{"formula": "gaseous AlBr3(SMe2)", "case": "name: tribromo(dimethyl sulfide)aluminium", "xc": "binary-encounter-Bethe (BEB) theory on Hartree-Fock orbitals with an ωB97M-V threshold", "remark": "not checked against measurements", "total electron ionization cross section at 100 eV [Å²]": 21.6, "total electron ionization cross section at 200 eV [Å²]": 16.4, "total electron ionization cross section at 500 eV [Å²]": 9.23, "total electron ionization cross section at 1000 eV [Å²]": 5.50}
{"formula": "the gas-phase reaction HfCl4 + cyclo[CH2SiH2CH2SiH2] → Hf(CH2SiH2CH2SiH2Cl)Cl3", "case": "second reactant: a molecular model of a carbosilane ring of two Si; surface modeled: a low-k organosilicate", "xc": "PW6B95-D3(BJ)//ωB97X-D3(BJ)", "remark": "not checked against measurements; another of the model's groups binds in the highest saddle, which may lie too low", "activation enthalpy at 298 K relative to the separated reactants on the singlet surface [kJ/mol]": 82.4}
{"formula": "diamond cubic Si", "sg": "Fd-3m", "case": "Se on Si's site, charge +1, 1 unpaired electron", "xc": "r2SCAN", "on-site spring constant k_min of selenium in the most compliant direction [eV/Å²]": 6.4, "intermediate principal on-site spring constant k_mid of selenium [eV/Å²]": 6.4, "maximum principal value of the onsite force-constant tensor Φ_ii of the selenium atom [eV/Å²]": 7.5}
{"formula": "α-cristobalite SiO2(101) with 4.9 F per nm²", "xc": "HSE06//r2SCAN+rVV10", "remark": "a thin slab's edges, which may be those of its other face", "energy of the top of the valence band relative to the vacuum level [eV]": -10.29, "E_C relative to E_vac [eV]": -2.06}
{"formula": "oxidative addition RhCl(PF3)2(g) + N2H4(g) → Rh(NH2)2Cl(PF3)2(g)", "xc": "ωB97M-V//ωB97X-D3(BJ)", "remark": "this method missed its lab check on activation energies; a structure keeps a stray imaginary mode", "298 K activation enthalpy for the triplet channel measured from the separated-reactant asymptote [kJ/mol]": 149.5}
{"formula": "4H-carborundum", "case": "C–O complex (C_i–O_i), 4H polytype, charge -1, spin 1/2, about Cs symmetry, nucleus: C with 1 C at 1.41 Å and 2 Si at 1.76 to 1.82 Å, part of the defect and with the most spin", "xc": "r2SCAN on HSE06 geometries", "remark": "in a test radical the isotropic part was over 25% off the all-electron value", "carbon-13 contact hyperfine coupling [MHz]": 82.9, "anisotropic ¹³C HFC A_aniso (A∥ = A_iso + 2A_aniso) [MHz]": 56.3}
{"formula": "amorphous InGaZnO4 with 6.9×10¹⁴ OH/cm²", "case": "reaction [C4H9S]* + Ru(tmm)(CO)3 → [C4H9S]Ru(tmm)(CO)2* + CO (Ru(tmm)(CO)3 = tricarbonyl(trimethylenemethane)ruthenium) at a full inhibitor layer of butanethiol (bound by BuSH + OH* → C4H9S* + H2O; 5.2 per nm²), surface cell area 1.16 nm², p = 10 Pa", "xc": "transition-state theory on rev-vdW-DF2//r2SCAN+rVV10", "remark": "not checked against measurements; a higher saddle may lie on the way; from a constrained structure, not a true saddle; one patch of a glass that a learned potential made; the slab has a lower form; with estimated vibrations", "log10 of the net rate per site in s⁻¹ at 150 °C, ignoring competing reactions": -32.2, "log10 of the net rate per site in s⁻¹ at 250 °C, ignoring competing reactions": -26.1, "log10 of the net rate per site in s⁻¹ at 350 °C, ignoring competing reactions": -22.0}
{"formula": "Si• with Ge, O and Si back bonds near the interface of HfO2/SiO2 on Si0.5Ge0.5(001) coherently strained to Si", "case": "0.7 Å into the Si0.5Ge0.5 from interface 1, the upper (001) face of Si0.5Ge0.5 against SiO2, total charge 0, reaction: Si• + HF → Si-F + H", "xc": "HISS", "remark": "one path at one site in one model; the released atom ends up bonded, not free; an end point may not be fully relaxed; not checked against measurements", "E_TS − E_IS [eV]": 1.22, "activation energy for the reverse reaction, E_a,r [eV]": 1.90, "energy difference between final and initial states, E_f − E_i [eV]": -0.68}
{"formula": "amorphous In-Ga oxide (In:Ga = 1:1)", "case": "O atom (bonded to 3 Ga at 1.90 to 1.96 Å), defect-free, quenched sample 2", "xc": "LAK on r2SCAN geometries", "remark": "such values missed their lab check; a learned potential made the glass", "NQCC C_Q for ¹⁷O [MHz]": 3.96}
{"formula": "cleavage of adsorbed CH3CH2CH into adsorbed CH3CH2C and one H adatom on the Si-terminated (021) face of TiSi2 in the C49 structure (lattice constants ordered a < c < b)", "xc": "r2SCAN+rVV10//rev-vdW-DF2", "remark": "not checked against measurements", "reaction energy at infinite separation of the adsorbed species [eV]": -0.43}
{"formula": "a-In–Ga–Zn–O with cation ratio In:Ga:Zn = 2:2:1", "case": "In atom (neighbours O at 2.07, 2.08, 2.19, 2.29, 2.31 and 2.34 Å; nearest metal Ga at 3.20 Å), pristine, quenched model 1", "xc": "LAK ΔSCF on r2SCAN geometries", "remark": "not checked against measurements; a learned potential made the glass", "In 3d core-level shift (CLS) from the mean In binding energy in the pristine film [eV]": 0.14}
{"formula": "the reaction AlH(CH3)F* → AlH(CH3)* + F* on Al-terminated γ-TiAl(110)", "xc": "harmonic transition-state theory on RPBE//rev-vdW-DF2", "log10(k_1/s⁻¹), forward step, T = 200 °C": 8.6, "log10(k_1/s⁻¹), forward step, T = 300 °C": 9.4, "log10(k_1/s⁻¹), forward step, T = 400 °C": 9.9, "base-10 logarithm of the per-site reverse rate constant in s⁻¹ at 300 °C and unit coverages": 12.0, "log₁₀ of the surface reaction probability per collision from the gas phase at 300 °C": 0.0}
{"formula": "ScN", "sg": "Fm-3m", "case": "coherent twin boundary through the anions on (111), repeated every 28 Å", "xc": "HSE06 on r2SCAN geometries", "remark": "not checked against measurements; a shift away from the gap comes only from the repetition", "computed bandgap narrowing [eV]": 0.055, "VBM shift relative to the perfect crystal [eV]": 0.146, "ΔE_c relative to the perfect crystal (positive = higher in energy) [eV]": 0.091}
{"formula": "coherent V/Co(100) film-substrate system with V strained to an fcc Co substrate", "xc": "r2SCAN+rVV10", "remark": "this method missed its lab check on wetting", "formation energy per atom of monolayer 3 relative to the unstrained bulk metal [eV]": 0.13}
{"formula": "gaseous GeH2F2", "case": "name: difluorogermane", "xc": "ωB97M-V//ωB97X-D3(BJ)", "cation relaxation energy (E_relaxed − E_neutral geometry) [eV]": -0.55}
{"formula": "gas-phase reaction ReO3Me → ReO2Me + O", "xc": "a collision-limit estimate on r2SCAN-D4//PBE0-D3(BJ)", "remark": "not checked against measurements; a ground state's spin is unsure", "upper limit of log10 k∞ (k∞ in s⁻¹) at 200 °C": -56.0, "upper limit of log10 k∞ (k∞ in s⁻¹) at 300 °C": -43.1, "upper limit of log10 k∞ (k∞ in s⁻¹) at 400 °C": -34.0}